{"formula": "RbSb2", "sg": "C2/m", "xc": "r²SCAN+rVV10", "electron mass (along b) [m_e]": 0.21, "electron mass (normal to the ab plane) [m_e]": 0.49, "electron mass (along a) [m_e]": 0.99}
{"formula": "SrGeSeO6", "sg": "P-31c", "xc": "DFT (r2SCAN)", "electron mass (in the ab plane) [m_e]": 0.56, "electron mass (along c) [m_e]": 0.85}
{"formula": "Rb3U2NpSe6", "sg": "C2/m", "xc": "r²SCAN+rVV10", "electron mass (along b) [m_e]": 0.50, "electron mass (normal to the bc plane) [m_e]": 0.57, "electron mass (along c) [m_e]": 0.76}
{"formula": "Rb2LaScSe4", "sg": "P2/m", "xc": "r²SCAN+rVV10", "electron mass (along b) [m_e]": 0.58, "electron mass (at 7° from the normal to the bc plane) [m_e]": 0.78, "electron mass (at 7° from c) [m_e]": 1.2}
{"formula": "Sr2CaP2", "sg": "Ibam", "xc": "r²SCAN+rVV10", "electron mass (along b) [m_e]": 0.36, "electron mass (along a) [m_e]": 0.77, "electron mass (along c) [m_e]": 0.79}
{"formula": "RbK2Rh3F12", "sg": "R-3m", "xc": "DFT (r2SCAN)", "electron mass (in the ab plane) [m_e]": 4.2}
{"formula": "Li4DyTm3S8", "sg": "R-3m", "xc": "DFT (r2SCAN)", "electron mass (in the ab plane) [m_e]": 0.47, "electron mass (along c) [m_e]": 0.60}
{"formula": "ZnIn2Cl8", "sg": "C2/m", "xc": "r²SCAN+rVV10", "electron mass (along b) [m_e]": 0.42, "electron mass (at 9° from c) [m_e]": 0.50, "electron mass (at 9° from the normal to the bc plane) [m_e]": 0.53}
{"formula": "Gd2(CN2)NI", "sg": "Cmmm", "xc": "DFT (r2SCAN)", "electron mass (along b) [m_e]": 0.63, "electron mass (along c) [m_e]": 0.78, "electron mass (along a) [m_e]": 1.5}
{"formula": "V3S5", "sg": "P1", "xc": "DFT (r2SCAN)", "electron mass (at 16° from the normal to the bc plane) [m_e]": 2.2, "electron mass (at 19° from c) [m_e]": 4.9, "electron mass (at 11° from b) [m_e]": 7.0}
{"formula": "BiSbTe3", "sg": "R3m", "xc": "r²SCAN+rVV10", "electron mass (in the ab plane) [m_e]": 0.13, "electron mass (along c) [m_e]": 0.50}
{"formula": "LiAgCo2F8", "sg": "Cmmm", "xc": "r²SCAN+U", "electron mass (along a) [m_e]": 0.28}
{"formula": "β-NaAlO2", "xc": "DFT (r2SCAN)", "electron mass (along a) [m_e]": 0.44, "electron mass (along c) [m_e]": 0.44, "electron mass (along b) [m_e]": 0.45}
{"formula": "CuMg2Nb2O8", "sg": "C2/c", "xc": "DFT (r2SCAN)", "electron mass (along c) [m_e]": 2.1, "electron mass (along b) [m_e]": 4.1, "electron mass (along a) [m_e]": 26}
{"formula": "BaCoPaO5", "sg": "C2/c", "xc": "r²SCAN+U", "electron mass (along b) [m_e]": 22, "electron mass (at 3° from a) [m_e]": 40}
{"formula": "EuCdB5O10", "sg": "P21/c", "xc": "DFT (r2SCAN)", "electron mass (along b) [m_e]": 16, "electron mass (at 3° from c) [m_e]": 28}
{"formula": "C9H14N3O10S3Sm", "sg": "P-1", "xc": "r²SCAN+rVV10", "electron mass (at 20° from a) [m_e]": 9.2, "electron mass (at 24° from [110]) [m_e]": 11, "electron mass (at 11° from the normal to the ab plane) [m_e]": 22}
{"formula": "LaAsO3", "sg": "P21/m", "xc": "DFT (r2SCAN)", "electron mass (at 23° from the normal to the bc plane) [m_e]": 1.0, "electron mass (along b) [m_e]": 1.2, "electron mass (at 23° from c) [m_e]": 2.0}
{"formula": "Na2AgInBr6", "sg": "R3", "xc": "r²SCAN+rVV10", "electron mass (in the ab plane) [m_e]": 0.46, "electron mass (along c) [m_e]": 0.37}
{"formula": "Ba2Mn2As2O", "sg": "C2/m", "xc": "DFT (r2SCAN)", "electron mass (along b) [m_e]": 0.54, "electron mass (at 10° from c) [m_e]": 0.72, "electron mass (at 10° from the normal to the bc plane) [m_e]": 1.5}
{"formula": "RaZrN2", "sg": "P4/nmm", "xc": "DFT (r2SCAN)", "electron mass (in the ab plane) [m_e]": 0.23}
{"formula": "apatite-type Ba10(PO4)6S", "xc": "DFT (r2SCAN)", "electron mass (in the ab plane) [m_e]": 2.5, "electron mass (along c) [m_e]": 0.83}
{"formula": "C6H10Cl6N4Sn", "sg": "P21/c", "xc": "r²SCAN+rVV10", "electron mass (along b) [m_e]": 0.66, "electron mass (along c) [m_e]": 1.9, "electron mass (normal to the bc plane) [m_e]": 12}
{"formula": "MnP2S6", "sg": "C2/c", "xc": "DFT (r2SCAN)", "electron mass (at 3° from the normal to the bc plane) [m_e]": 1.3, "electron mass (along b) [m_e]": 2.8, "electron mass (at 3° from c) [m_e]": 3.6}
{"formula": "TlGaF4", "sg": "C2/c", "xc": "DFT (r2SCAN)", "electron mass (at 8° from the normal to the bc plane) [m_e]": 0.51, "electron mass (along b) [m_e]": 0.55, "electron mass (at 8° from c) [m_e]": 0.58}
{"formula": "Na2TiV2O6", "sg": "C2/m", "xc": "r²SCAN+U", "electron mass (along b) [m_e]": 1.5, "electron mass (at 7° from the normal to the bc plane) [m_e]": 2.9, "electron mass (at 7° from c) [m_e]": 8.9}
{"formula": "LiCaCrF6", "sg": "P-31c", "xc": "r²SCAN+U", "electron mass (in the ab plane) [m_e]": 22, "electron mass (along c) [m_e]": 28}
{"formula": "NiS6Br2", "sg": "P-1", "xc": "r²SCAN+rVV10", "electron mass (at 13° from [1−10]) [m_e]": 0.62, "electron mass (at 14° from c) [m_e]": 3.5, "electron mass (at 26° from [110]) [m_e]": 15}
{"formula": "Rb2CuHgCl6", "sg": "I4/mmm", "xc": "r²SCAN+rVV10", "electron mass (in the ab plane) [m_e]": 2.4, "electron mass (along c) [m_e]": 2.3}
{"formula": "PdSeICl", "sg": "P-1", "xc": "r²SCAN+rVV10", "electron mass (at 15° from [11−1]) [m_e]": 0.39, "electron mass (at 4° from [111]) [m_e]": 0.97, "electron mass (at 25° from [1−10]) [m_e]": 2.0}
{"formula": "YMgInS4", "sg": "Imma", "xc": "DFT (r2SCAN)", "electron mass (along a) [m_e]": 0.21, "electron mass (along c) [m_e]": 0.23, "electron mass (along b) [m_e]": 0.25}
{"formula": "In2Sn2S5", "sg": "C2/m", "xc": "r²SCAN+rVV10", "electron mass (along b) [m_e]": 0.38, "electron mass (at 3° from c) [m_e]": 0.43, "electron mass (at 3° from the normal to the bc plane) [m_e]": 0.48}